First-principles data

α-quartz SiO2(10-10) with 7.6 vicinal silanols per nm², etch step (*O)3Si(OH) + HF(g) + NH3(g) → (*O)2SiF(OH) + *OH + NH3(g) (HF breaking the Si-O back bond, with NH3 as the proton's relay), 1.31 nm² cell
functional: transition-state theory on rev-vdW-DF2//r2SCAN+rVV10
remark: r2SCAN+rVV10 missed its lab check on barriers; the products lie above the transition state
log10 of the rate constant of crossing the barrier in s⁻¹ (from the adsorbed state, 25 °C): -13.2
log10 of the rate constant of crossing the barrier in s⁻¹ (from the adsorbed state, 250 °C): -2.4
log10 of the rate constant of crossing the barrier in s⁻¹ (from the adsorbed state, 600 °C): 3.4